Simulation summary

Compound; Functional; Remark; VBM of the film relative to the substrate [eV]; CBM of the film relative to the substrate [eV]
KNiF3 (100) [Pm-3m]/SrTiO3 (100) [Pm-3m]; r2SCAN+rVV10 with HSE06 band edges; -; -2.00; 0.904
F-43m AlSb(110) on I4/mmm La2O2Te(103); r2SCAN+rVV10 with HSE06 band edges; -; 1.02; -0.0411
CaSe (100) [Fm-3m]/CaS (100) [Fm-3m], lattice match 2; r2SCAN+rVV10 with HSE06 band edges; -; 0.527; -0.0218
MgO2H2 (0001) [P-3m1]/CaMg2Sb2 (0001) [P-3m1]; r2SCAN+rVV10 with HSE06 band edges; -; -4.66; 0.713
P3121 GeO2(10-11) on I4/mmm Sr4As2O(001); r2SCAN+rVV10 with HSE06 band edges; -; -4.21; -0.523
P3221 SiO2(10-10) on P63/mmc LiO(0001); r2SCAN+rVV10 with HSE06 band edges; -; -2.15; 1.35
BaZrO3 (110) [Pm-3m]/BaTiO3 (100) [P4mm]; r2SCAN+rVV10 with HSE06 band edges; -; 0.0925; 1.49
K3OI (110) [Pm-3m]/AlN (11-20) [P6_3mc]; r2SCAN+rVV10 with HSE06 band edges; -; 3.69; 0.400
Nd2O3 (0001) [P-3m1]/KMgF3 (100) [Pm-3m]; r2SCAN+rVV10 with HSE06 band edges; 4f levels left out; 3.08; -1.44
WSe2 (0001) [P6_3/mmc]/AgScO2 (0001) [R-3m]; r2SCAN+rVV10 with HSE06 band edges; -; -0.321; -2.43
CeO2 (111) [Fm-3m]/BN (0001) [P6_3/mmc], lattice match 2; r2SCAN+rVV10 with HSE06 band edges; -; -1.29; -3.33
P21 HfZrO4(001) [ferroelectric hafnia (100)] on Imm2 SrSi6N8(010); r2SCAN+rVV10 with HSE06 band edges; -; -2.03; -0.756
NaCl (100) [Fm-3m]/Ba3V2O8 (01-12) [R-3m]; r2SCAN+rVV10 with HSE06 band edges; -; -0.0432; 1.30
SnS2 (0001) [P-3m1]/P (010) [Cmce]; r2SCAN+rVV10 with HSE06 band edges; -; -1.84; 0.0478
InAs (110) [F-43m]/La2Zr2O7 (110) [Fd-3m]; r2SCAN+rVV10 with HSE06 band edges; -; 2.64; -2.61
P63/mmc WS2(0001) on R-3 SbI3(01-12); r2SCAN+rVV10 with HSE06 band edges; -; 0.729; 0.0439
CdSe (11-20) [P6_3mc]/Ca2Si (001) [Pnma]; r2SCAN+rVV10 with HSE06 band edges; -; -1.87; -1.09
YOF (0001) [R-3m]/Y3TaO7 (110) [C222_1]; r2SCAN+rVV10 with HSE06 band edges; -; 0.0527; 1.65
Li2O (111) [Fm-3m]/6H SiC (0001)B; r2SCAN+rVV10 with HSE06 band edges; -; -1.67; 2.09
YOF (0001) [R-3m]/MoSe2 (0001) [P6_3/mmc]; r2SCAN+rVV10 with HSE06 band edges; -; -2.16; 3.10
Lu2Ti2O7 (110) [Fd-3m]/Lu2Sn2O7 (110) [Fd-3m]; r2SCAN+rVV10 with HSE06 band edges; -; -0.0581; -0.238
Li3P (0001) [P6_3/mmc]/SrCuAs (0001) [P6_3/mmc]; r2SCAN+rVV10 with HSE06 band edges; -; -1.41; -0.645
NaF (100) [Fm-3m]/CuRhO2 (10-14) [R-3m]; r2SCAN+rVV10 with HSE06 band edges; -; -2.84; 3.70
Fm-3m SnF3(100) on Fm-3m MgO(100); r2SCAN+rVV10 with HSE06 band edges; -; 0.109; -2.61
CaF2 (110) [Fm-3m]/AlN (11-20) [P6_3mc]; r2SCAN+rVV10 with HSE06 band edges; -; -4.18; -0.335
Fm-3m LiF(100) on Fm-3m SnF3(100); r2SCAN+rVV10 with HSE06 band edges; -; -2.86; 5.02
P63mc CdS(10-10) on R-3m KNdTe2(0001); r2SCAN+rVV10 with HSE06 band edges; 4f levels left out; -2.63; -2.02
KCl (100) [Fm-3m]/CaTe (100) [Fm-3m]; r2SCAN+rVV10 with HSE06 band edges; -; -4.30; 0.266
P42/mnm ZnF2(100) on P42/mnm MgSb2O6(001), fit 2; r2SCAN+rVV10 with HSE06 band edges; -; -1.43; 1.45
KF (100) [Fm-3m]/MgSiAs2 (001) [I-42d]; r2SCAN+rVV10 with HSE06 band edges; -; -2.49; 4.15
K2HgO2 (001) [I4/mmm]/GaAs (110) [F-43m]; r2SCAN+rVV10 with HSE06 band edges; -; 0.475; 2.46
Mg2Si (111) [Fm-3m]/La2O3 (0001) [P-3m1]; r2SCAN+rVV10 with HSE06 band edges; -; 3.37; -1.36